DFT results

monoclinic BaSi$_{2}$O$_{5}$
functional: r²SCAN
average Bader volume of Ba: 25.5 Å3
average Bader volume of Si: 2.8 Å3
average Bader volume of O: 17.9 Å3